First-principles data

Task: estimate the r2SCAN+rVV10 result for Bi2Ge2S5 in P2_1/m, no. 11.
Answer: theoretical density 5.90 g cm⁻³, formation energy ΔEcp relative to the most competing phases 62 meV per atom and cohesive energy per atom 3.50 eV/atom

Q: What does r²SCAN give for Ca3La2N4 in C2/m, no. 12?
A: The theoretical density is 4.70 g cm⁻³, the formation energy ΔEcp relative to the most competing phases is 46 meV per atom and the cohesive energy per atom is 4.86 eV/atom.

Task: estimate the r²SCAN result for Cu3AlO6 in P2/m, no. 10.
Answer: theoretical density 5.37 g cm⁻³, formation energy ΔEcp relative to the most competing phases 66 meV per atom, cohesive energy per atom 4.46 eV/atom and N(EF) 0.35 per eV per atom

Task: estimate the r2SCAN+U result for CrRh3O6 in P2_1/c, no. 14.
Answer: theoretical density 7.46 g cm⁻³ and formation energy ΔEcp relative to the most competing phases 7 meV per atom

Q: What does r²SCAN give for SrPbLa2Ni2Ru2O12 in P-1, no. 2?
A: The theoretical density is 7.42 g cm⁻³, the formation energy ΔEcp relative to the most competing phases is 7 meV per atom, the cohesive energy per atom is 5.51 eV/atom and the N(EF) is 0.00 per eV per atom.

Task: estimate the r2SCAN+rVV10 result for Co3Ag3Sb4 in Pm, no. 6.
Answer: theoretical density 9.24 g cm⁻³, formation energy ΔEcp relative to the most competing phases 94 meV per atom, cohesive energy per atom 3.55 eV/atom and N(EF) 0.43 per eV per atom

Task: estimate the r²SCAN result for MnSi in Pm-3m, no. 221 (non-spin-polarized).
Answer: theoretical density 6.52 g cm⁻³, cohesive energy per atom 4.06 eV/atom and N(EF) 0.898 per eV per atom
In the lab, MnSi (cubic, P213) shows a density of 5.98 g/cm³.

Q: What does r²SCAN give for RaSnWO6 in P312?
A: The theoretical density is 7.05 g cm⁻³, the formation energy ΔEcp relative to the most competing phases is 103 meV per atom and the cohesive energy per atom is 5.71 eV/atom.

Q: What does optB86b-vdW give for tetragonal TlInSe2 in I4/mcm, no. 140?
A: The theoretical density is 7.07 g cm⁻³ and the formation energy ΔEcp relative to the most competing phases is -41 meV per atom.
In the lab, it shows a density of 7.18 g/cm³ (tetragonal, single crystal, 293 K).

Q: What does r²SCAN give for Fe3Sc5O12 in P-6m2, no. 187?
A: The theoretical density is 4.23 g cm⁻³, the formation energy ΔEcp relative to the most competing phases is 61 meV per atom and the cohesive energy per atom is 6.39 eV/atom.

Task: estimate the r²SCAN result for WMo3 in Fm-3m.
Answer: theoretical density 12.47 g cm⁻³, formation energy ΔEcp relative to the most competing phases 1 meV per atom, cohesive energy per atom 6.22 eV/atom and N(EF) 0.53 per eV per atom

Task: estimate the r²SCAN result for Au2Sn in Cm, no. 8 (non-spin-polarized).
Answer: theoretical density 13.11 g cm⁻³, cohesive energy per atom 3.42 eV/atom and N(EF) 0.319 per eV per atom